Simulation summary

[DFT (PBEsol)] Ni1 Si2 Zr2 in P4/mbm, #127: lowest optical phonon at the zone centre (negative if imaginary) = 95.65 cm⁻¹, resistivity from phonons at 300 K (in the basal plane) = 60.10 μΩ cm, resistivity from phonons at 300 K (along c) = 60.66 μΩ cm, electron-phonon coupling constant λ = 0.323, electrons' mean free path at 300 K = 5.050 nm
[DFT (r2SCAN)] NaBiW2O8 in I-4: density = 7.609 g/cm³, mean distance to the nearest neighbour = 1.902 Å, lattice constant a = 5.277 Å, lattice constant c = 11.40 Å, mean distance from the Na site to its 8 nearest neighbours = 2.499 Å
[r2SCAN+rVV10] ordered GeS0.25Se0.25Te0.5 in Pm, #6: energy of formation = -0.11 eV/atom
[DFT (r2SCAN)] C2 Si1 Zr1 in P3m1, #156: volume = 13.4 Å³/atom